Cl5 F3 Pd2 [Cm], -2.4% biaxial strain in the (001) plane | CHGNet 0.3.0 (machine-learned potential) | min. optical phonon freq. at Γ (imag. as negative): 21.40 cm⁻¹
Cs1 F1 H1 [C2/m], +1.5% uniaxial strain along [100] | r2SCAN | min. optical phonon freq. at Γ (imag. as negative): 33.65 cm⁻¹ | direction-averaged optical dielectric constant: 2.049 | mean long-wavelength refractive index: 1.431
Ag1 Al1 Ti1 [P63/mmc] | r2SCAN | min. optical phonon freq. at Γ (imag. as negative): 82.43 cm⁻¹
Cu1 Hf2 Pd1 [P4/mmm] | PBEsol | min. optical phonon freq. at Γ (imag. as negative): 83.63 cm⁻¹
LiSb3O4Br2 [Amm2], on the lattice of LiSb3O4Cl2 | r2SCAN | min. optical phonon freq. at Γ (imag. as negative): 77.06 cm⁻¹ | direction-averaged optical dielectric constant: 5.981 | mean long-wavelength refractive index: 2.446
PbSnO3 [R-3] | PBEsol | min. optical phonon freq. at Γ (imag. as negative): 84.49 cm⁻¹ | direction-averaged optical dielectric constant: 4.905 | mean long-wavelength refractive index: 2.215 | birefringence Δn (ne − no): -0.090
MoPt2-type VPt2 [Immm], +1% biaxial strain in the (001) plane | PET-MAD-S 1.6 (machine-learned potential) | min. optical phonon freq. at Γ (imag. as negative): 95.95 cm⁻¹
BaSi2 [P4332], -2% biaxial strain in the (111) plane | LDA | min. optical phonon freq. at Γ (imag. as negative): 56.86 cm⁻¹
Al5 Ga1 N4 P2 [P3m1], at 1.5 GPa | PBEsol | min. optical phonon freq. at Γ (imag. as negative): 58.96 cm⁻¹
O3 Pb1 Ta1 [Pm-3m] | HSE06 | min. optical phonon freq. at Γ (imag. as negative): 52.30 cm⁻¹
Nb3Au [Pm-3n], +1.5% biaxial strain in the (111) plane | PET-OMat-S (machine-learned potential) | min. optical phonon freq. at Γ (imag. as negative): 65.19 cm⁻¹
Ag1 Cu5 [P4/mmm], at 5 GPa | PBEsol | min. optical phonon freq. at Γ (imag. as negative): 87.99 cm⁻¹
Ba2 P1 [Fm-3m] | rev-vdW-DF2 | min. optical phonon freq. at Γ (imag. as negative): 77.79 cm⁻¹
C1 N3 Ti2 V2 [Cmmm] | HSE06 | min. optical phonon freq. at Γ (imag. as negative): 179.6 cm⁻¹
gamma-Nb4N3 [I4/mmm] | PBEsol | min. optical phonon freq. at Γ (imag. as negative): 103.8 cm⁻¹
ScPtCu2 [P4/mmm], at 10 GPa | PBEsol | min. optical phonon freq. at Γ (imag. as negative): 147.2 cm⁻¹
Ni1 V5 [Cmmm], at 1.5 GPa | MEAM (force field) | min. optical phonon freq. at Γ (imag. as negative): 122.1 cm⁻¹
IrPt2Ag [Pmmm] | r2SCAN | min. optical phonon freq. at Γ (imag. as negative): 91.79 cm⁻¹
Ba1 Fe2 Se4 [I4/m] | MACE-MPA-0 (machine-learned potential) (remark: not the ground state) | min. optical phonon freq. at Γ (imag. as negative): 43.65 cm⁻¹
Ca1 H6 Mg2 [P4/mmm], +0.8% biaxial strain in the (110) plane | r2SCAN | min. optical phonon freq. at Γ (imag. as negative): 142.7 cm⁻¹ | direction-averaged optical dielectric constant: 3.524 | mean long-wavelength refractive index: 1.877
F5 K2 Mo1 [P4/mmm] | LDA (remark: not the ground state) | min. optical phonon freq. at Γ (imag. as negative): -35.99 cm⁻¹
Ca1 F6 Re1 [R-3], +2% biaxial strain in the (11-20) plane | HSE06 | min. optical phonon freq. at Γ (imag. as negative): 23.36 cm⁻¹
Ga1 In3 Se2 Te2 [R3m], +2.25% shear strain between [1-100] and [11-20] | PET-MAD-S 1.6+D3(BJ) (machine-learned potential) | min. optical phonon freq. at Γ (imag. as negative): 18.72 cm⁻¹
CuGaSeTe [Cc] | PET-OMat-S (machine-learned potential) | min. optical phonon freq. at Γ (imag. as negative): 55.16 cm⁻¹
CsLiGeF6 [P312] | r2SCAN | min. optical phonon freq. at Γ (imag. as negative): 50.40 cm⁻¹
I4 K1 Na1 Tl2 [P2/m], -3% uniaxial strain along [100] | PBEsol | min. optical phonon freq. at Γ (imag. as negative): 19.19 cm⁻¹ | direction-averaged optical dielectric constant: 4.413 | mean long-wavelength refractive index: 2.101
Ag1 Cd2 Ga1 [R3m] | r2SCAN | min. optical phonon freq. at Γ (imag. as negative): 45.99 cm⁻¹
AuPbAs [P3m1] | HSE06 | min. optical phonon freq. at Γ (imag. as negative): 40.46 cm⁻¹
Al1 As3 In3 Sb1 [R3m] | PET-MAD-S 1.6 (machine-learned potential) | min. optical phonon freq. at Γ (imag. as negative): 32.84 cm⁻¹ | direction-averaged lattice contribution to the thermal conductivity at 300 K: 11.03 W/(m K) | κL (⊥ c, 300 K): 12.71 W/(m K) | c-axis phonon thermal conductivity κph at T = 300 K: 7.678 W/(m K) | mean κ_lat of the monoisotopic crystal at T = 300 K: 11.05 W/(m K)
Ir1 Pd1 Ti6 [I4/mmm] | PET-OMat-S (machine-learned potential) | min. optical phonon freq. at Γ (imag. as negative): 95.17 cm⁻¹
FeSi-type RuSi [P213], +3% uniaxial strain along [001], other dimensions held | PBEsol | min. optical phonon freq. at Γ (imag. as negative): 157.4 cm⁻¹
tetrapalladium sulfide [P-421c], +3.6% uniaxial strain along [100] | r2SCAN | min. optical phonon freq. at Γ (imag. as negative): 54.43 cm⁻¹